When the reaction Si-CH3 + H2O → Si-OH + CH4 of one molecule with one Si-CH3 bond in low-k organosilicate glass (SiCOH) with a 1:3 CH3:Si ratio (Si30C10O55H30 supercell) (one bond selected for low E_product, r = 1.83 Å, θ(Si–C–X) = 109°/112°/113°, nearest neighbors of attacked Si: 3 O and 1 C, of leaving C: 3 H and 1 Si) is calculated with r2SCAN on r2SCAN+rVV10 geometries (remark: the same calculation in r2SCAN+rVV10 missed its lab check on reaction energies; the glass is a bond-switching model), the reaction energy (relative to the gas-phase molecule and pristine glass, by-product in the gas phase, negative if exothermic) is -1.52 eV.
We ran r2SCAN+rVV10//rev-vdW-DF2 on the bond scission of adsorbed CHCHCCHCHO that gives CCHCCHCHO* and H* on ruthenium (0001) (remark: not checked against measurements) and found that its ΔE_rxn (species adsorbed separately) is -0.29 eV.
We ran r2SCAN+rVV10 on the reaction O-H* + MoO2Br2 → O-MoO2Br* + HBr on β-Si3N4(0001) with 6.0 OH and 6.0 NH per nm² (1.50 nm² cell) (remark: not checked against measurements; the slab has a lower form) and found that its E(adsorbed products) − E(separated reactants) is -0.14 eV, its overall energy change of reaction from isolated reactants to isolated products is 0.11 eV and its product desorption energy is 0.25 eV.
When the reaction cyclo[C(CH2CH3)(SiCl3)CHCHCHCH]* → cyclo[C(CH2CH3)(SiCl2)CHCHCHCH]* + Cl* on Ni/Si-terminated NiSi(111) is calculated with rev-vdW-DF2 (remark: not checked against measurements), the ΔE_rxn (species adsorbed separately) is -1.24 eV.
When CH3CH* → CH2CH* + H* on Co/Si-terminated CoSi(100) is calculated with rev-vdW-DF2 (remark: not checked against measurements), the ΔE_rxn (species adsorbed separately) is -0.10 eV.
When the dissociation step *CH3N(C)CH3 → *N(CH3)2 + *C on the (110) facet of RhAl terminated by both Al and Rh is calculated with rev-vdW-DF2 (remark: not checked against measurements), the ΔE_rxn (species adsorbed separately) is 1.42 eV.
When the reaction O-H* + Ru(tmm)(CO)3 → O-Ru(CO)3(tmm·H)* (Ru(tmm)(CO)3 = tricarbonyl(trimethylenemethane)ruthenium) at a full inhibitor layer of 1,2,4-triazole (bound by triazole + OH* → C2H2N3* + H2O; 3.4 per nm²) on OH-terminated amorphous SiO2 (4.1 OH nm⁻²) (slab cell with a surface area of 1.45 nm²) is calculated with rev-vdW-DF2//r2SCAN+rVV10 (remark: not checked against measurements; one patch of a glass that a learned potential made; the slab has a lower form), the E(adsorbed products) − E(separated reactants) is 1.78 eV.
When the etch step *WOCl2 + *Cl → WOCl3(g) (the W is an adatom, and takes Cl from the terrace) on (110) surface of tungsten carrying 0.9 Cl per nm² on the terrace (A = 1.13 nm² per surface cell) is calculated with r2SCAN+rVV10 (remark: not checked against measurements; the open-shell product is less sure), the reaction energy with the separated products as the final state is 5.98 eV, the desorption energy (E_des) of the gas-phase product is 5.00 eV and the product desorption energy, starting from its lowest-energy adsorption mode found is 5.21 eV.
When the reaction Si-H* + Hf(MeCp)2Me2 → Si-Me* + HfH(MeCp)2Me (Hf(MeCp)2Me2 = dimethylbis(methylcyclopentadienyl)hafnium) on Si(100)-(2×1) with H-Si-Si-H surface dimers (one H per dimer atom) (slab cell with a surface area of 1.18 nm²) is calculated with ωB97M-V//r2SCAN+rVV10 (remark: not checked against measurements), the E(adsorbed products) − E(separated reactants) is -0.82 eV, the overall energy change of reaction from isolated reactants to isolated products is -0.19 eV and the product desorption energy is 0.63 eV.
When the reaction SiHOC(CH3)(CHC(CH3)(O))* → acac* + SiH* on Ir(211) (acac: acetylacetonate) is calculated with rev-vdW-DF2 (remark: not checked against measurements), the ΔE_rxn (species adsorbed separately) is -0.57 eV.
When CH3CH2CH2CH3(a) → CH3CH2CH2CH2(a) + H(a) on the (110) face of CsCl-prototype RuSi terminated by both Ru and Si is calculated with RPBE//rev-vdW-DF2 (remark: not checked against measurements), the ΔE_rxn (species adsorbed separately) is 0.81 eV.
When the reaction SiBr3CH3* → SiBr3* + CH3* on Mo(110) is calculated with rev-vdW-DF2 (remark: not checked against measurements), the ΔE_rxn (species adsorbed separately) is -0.92 eV.
We ran rev-vdW-DF2//r2SCAN+rVV10 on the etch step COF2(g) → COF (on 1 O and 1 Zn) + F (on 2 Zn) (COF2 breaking its C-F bond) on bare (10-10) surface of wurtzite ZnO (1.34 nm² slab model) (remark: not checked against measurements) and found that its reaction energy from separated reactants to product is -2.09 eV.
We ran optB88-vdW//rev-vdW-DF2 on the elementary step SiI3CH3* + * → SiI2CH3* + I* on Mo3Si(110) with Si termination (remark: not checked against measurements) and found that its ΔE_rxn (species adsorbed separately) is -0.54 eV.
When the dissociation of adsorbed cyclo[CH(SiH2)CHCHCHCH] into adsorbed Cp and SiH2 on Si-terminated PtSi(011) (lattice parameters b < a < c) is calculated with rev-vdW-DF2 (remark: not checked against measurements), the ΔE_rxn (species adsorbed separately) is 0.55 eV.
When the reaction cyclo[CH(SiH3)CHCHCHCH]* → cyclo[CH(SiH2)CHCHCHCH]* + H* on Si-terminated C49-TiSi2(021) (axes a < c < b) is calculated with RPBE//rev-vdW-DF2 (remark: not checked against measurements), the ΔE_rxn (species adsorbed separately) is -0.08 eV.